| formula | symmetry | system | method | remark | E_f [eV per atom] | measured |
|---|---|---|---|---|---|---|
| TaVN2 | #25 | - | PET-OMat-S (machine-learned potential) | - | -1.17 | - |
| TaAgCuAl | #99 | - | SevenNet-0 (machine-learned potential) | doubtful: it relaxed to a cell whose proportions differ from the given one's by over 8% | -0.08 | - |
| Al3Pt | Pm-3n | - | DFT (LDA) | - | -0.54 | - |
| TaGe | #194 | - | DFT-r2SCAN | - | 0.32 | - |
| TiNbSiGe | #35 | - | DFT-PBEsol | - | -0.46 | - |
| CoNiSn2 | #123 | - | PET-OMat-S (machine-learned potential) | - | 0.08 | - |
| SnSi3 | P-4m2 | - | SCAN | - | 0.14 | - |
| HfTiCN | #156 | - | PET-OMAD-S (machine-learned potential) | - | -0.86 | - |
| NaSnN | #186 | - | PET-OMAD-S (machine-learned potential) | - | -0.17 | - |
| WNi | #221 | - | DFT-r2SCAN | - | 0.40 | - |
| Hf2Ge | I4/mcm | - | rSCAN | doubtful: it includes the strain energy of another functional's geometry | -0.72 | - |
| HfWN | #156 | - | MACE-MPA-0 (machine-learned potential) | - | -0.73 | - |
| Pd2AuCuSn | #156 | - | PET-MAD-S 1.6 (machine-learned potential) | - | -0.11 | - |
| In3AlP4 | P-4m2 | - | DFT-r2SCAN | - | -0.45 | - |
| rutile-type OsO2 | - | - | DFT (LDA) | - | -1.29 | formation enthalpy = -294.6 kJ/mol (tetragonal, 298 K) |
| IrCu | #123 | - | DFT (LDA) | - | 0.30 | - |
| Ti2CIn MAX phase | - | - | DFT-r2SCAN | - | -0.83 | - |
| Ta2TiC3 | I4/mmm | - | DFT-PBEsol | - | -0.81 | - |
| AgCuSn2 | P-3m1 | - | DFT-PBEsol | - | -0.04 | - |
| NbTiMo2 | #225 | - | PET-MAD-S 1.6 (machine-learned potential) | - | -0.09 | - |
| TiWTaAl | #216 | - | DFT-PBE | - | -0.11 | - |
| ZrNbCN | #156 | - | DFT-r2SCAN | - | -1.20 | - |
| ZrTiC2 | #123 | superlattice period 1 + 1 | DFT-PBEsol | - | -0.83 | - |
| TaW2Ti | #47 | - | DFT-PBEsol | - | -0.02 | - |